Simulation summary

Calculations on PdNiGe2 (space group P21/m) (+3% biaxial strain in the (001) plane, other dimensions held) with SevenNet-l3i5 (machine-learned potential) yield an energy relative to the unstrained cell of 20.68 meV/atom and a mean in-plane stress, positive in tension of 6.660 GPa.
Calculations on ordered Sc0.5Ga0.5N (space group P4/mmm, #123) ([100] axis strained uniaxially by -1.6%) with DFT (LDA) yield an energy relative to the unstrained cell of 3.310 meV/atom and a uniaxial stress, positive in tension of -6.577 GPa.